{"compound": "Si", "space_group": "Fd-3m, #227", "system": "B_Si at the 90° Shockley partial, Burgers vector 1/6⟨112⟩, line along ⟨110⟩, glide plane (111), core structure: glide set, with the double-period reconstruction, one defect per 15.4 Å of line", "method": "r2SCAN", "nearest-neighbor distance of B at the dislocation core, charge state -1 [Å]": 2.02, "Loewdin partial charge of the boron atom at the dislocation core, for overall defect charge -1 [e]": -0.81, "separation between the most favourable binding site and the centre of the dislocation core in charge state -1 [Å]": 4.2, "Voronoi excess volume, before segregation, of its most favourable core site at charge -1 [%]": -5.9}